Calculated properties

crystal & space group & case & theory & remark & result \\
\hline
gaseous WO2⁻ & - & doublet, anion of: tungsten dioxide & PBE0-D3(BJ)//ωB97X-D3(BJ) & - & electronic energy of the quartet relative to the doublet 0.07 eV \\
adsorbate-free Cu(111) & - & surface Cu atom (bonded to 9 Cu, and to Al of the adsorbate; level with the adsorbate-free surface's top heavy atom; one of 3 alike) beside reacted Al2Cl6 (split into Al2Cl5 (on Cu) and Cl (on Cu)), adsorption density 1.14 nm⁻² & r2SCAN ΔSCF on r2SCAN+rVV10 geometries & its lab check passed, but had no case like this; other products may be lower & core-level Cu 2p3/2 binding energy (from the Fermi level, calibrated to one measured line) 932.82 eV; core-level Cu 2p3/2 binding-energy shift (relative to the substrate's own line) 0.02 eV; initial-state part of the Cu 2p3/2 shift (relative to the substrate's own line) -0.04 eV; final-state (screening) part of the Cu 2p3/2 shift (relative to the substrate's own line) 0.06 eV \\
gas-phase reaction SnH3(NEt2) → SnH2(NEt2) + H & - & - & a collision-limit estimate on ωB97M-V//PBE0-D3(BJ) & not checked against measurements & log10 of an upper bound on the high-pressure rate constant in s⁻¹ (200 °C) -16.4; log10 of an upper bound on the high-pressure rate constant in s⁻¹ (300 °C) -10.6; log10 of an upper bound on the high-pressure rate constant in s⁻¹ (400 °C) -6.5 \\
Y-doped polar orthorhombic ZrO2 (Pca2₁) with Y on 6.25% of cation sites and charge-compensating vacancies on 1.56% of O sites & - & single-domain (001) epitaxial film at -2% in-plane biaxial strain, single Zr30Y2O63 SQS, 1 ∥ long axis, 3 ∥ polarization defined relative to the fluorite phase & GGA-PBEsol & not checked against measurements & piezoelectric constant e31 -0.31 C/m²; piezoelectric constant e32 -1.83 C/m²; piezoelectric constant e15 0.03 C/m²; piezoelectric constant e24 0.89 C/m² \\
a Si dangling bond (backed by two N and one O) near the interface of Si2N2O on Si(001) & - & 3.4 Å into the amorphous Si2N2O from interface 2, total charge 0, reaction: Si• + NH3 → Si-NH2 + H & r2SCAN+rVV10 & one path at one site in one model; the bonds that change differ from those named; the released atom ends up bonded, not free; not checked against measurements & reverse barrier 1.26 eV \\
bilayer PtS2 stacked AbC AcB with one layer rotated in plane by 180° & - & under a normal load of 1 GPa, stacking sequence read from the bottom, uppercase = anion & HSE06 on r2SCAN+rVV10 geometries & not checked against measurements & mean electrostatic potential at the upper layer's atoms minus the lower's 109.0 mV \\
a-InGaZnO4 & - & Zn atom (neighbours O at 1.84, 1.90 and 1.94 Å; nearest metal Ga at 2.76 Å; 2.76 Å from the defect) at an O vacancy (charge +2; the missing O was bonded to 1 Ga and 2 Zn; nearest metals Zn at 2.6 Å, Zn at 2.8 Å, Zn at 2.9 Å, Ga at 2.9 Å and Ga at 3.5 Å) & HSE06 on r2SCAN geometries & such values missed their lab check; a learned potential made the glass & quadrupole coupling C_Q of ⁶⁷Zn 52.6 MHz; field-gradient asymmetry η 0.55 \\
tetragonal Al3Hf & I4/mmm, No. 139 & V_Al-V_Hf divacancy, TiAl3 prototype, Pearson symbol tI8 & r²SCAN & this method missed its lab check on diffusion in compounds & effective formation energy (stoichiometric crystal at 300 °C) 3.94 eV \\
surface step CH3CH* + O* → CH3C* + OH* on the (110) face of tungsten & - & - & rev-vdW-DF2 & this method missed its lab check & activation barrier from the separately adsorbed reactants 1.18 eV \\
lone Rh adatom at a step of Ir(100) whose edge runs along a close-packed row & - & - & r2SCAN+rVV10 & - & energy at the step's foot relative to the terrace -0.406 eV \\
S in bcc Mo (at the Σ7 (321)[-111] STGB) & - & interstitially segregated, 5.38 solute atoms per square nanometre & r²SCAN & - & shortest S-Mo distance 2.35 Å; shortest S-S distance 2.73 Å; Bader charge of the S solute -1.06 e; expansion normal to the boundary, relative to the clean one 0.50 Å \\
chlorine-on-oxygen substitutional defect in amorphous indium-gallium-zinc oxide (In:Ga:Zn molar ratio of 3:2:1) & - & charge +1, as a chloride ion, with Cl bonded to Ga at 2.34 Å, In at 2.60 Å, Ga at 2.60 Å, In at 2.70 Å & r²SCAN & a learned potential made the glass & highest harmonic wavenumber of the defect's atoms, with the host held 289 cm-1; Bader charge of that Cl -0.66 e \\
bare rutile TiO2(110) & - & ordered monolayer of the thiol C8H18S (R-SH → RS* + H*, R = octyl, H* on a surface anion), 2.61 × 10¹⁴ molecules/cm², 1 per cell & optB88-vdW on rev-vdW-DF2 geometries & not checked against measurements; sensitive to the slab's thickness & reaction energy per molecule (from the uncoated surface and the gas, negative if favourable) -1.76 eV \\
RuCl2(CO) adsorbed on Ru(0001) precovered with 9.8 O per nm² & - & 1.02 nm² cell & optB88-vdW//rev-vdW-DF2 & the same calculation in rev-vdW-DF2 missed its lab check on clean surfaces; the layer rearranges into a higher form than its reference, and a lower one may exist; an adsorbed state may be short-lived & change in adsorption energy from the clean surface (positive if weaker) 1.51 eV \\
pyridine adsorbed on TiN(111), with a full layer of NH in the places of the next N & - & undissociated, 1.08 molecules/nm² & r2SCAN+rVV10 & an idealized termination & shortest nonbonded distance from adsorbate C to surface H 2.60 Å \\
SiI2(ads) → SiI(ads) + I(ads) on Si-terminated PtSi(011) (axes b < a < c) & - & - & optB88-vdW//rev-vdW-DF2 & the same calculation in rev-vdW-DF2 missed its lab check & activation barrier from the adsorbed reactant 0.07 eV; energy of the transition state relative to the gas-phase reactant -2.25 eV \\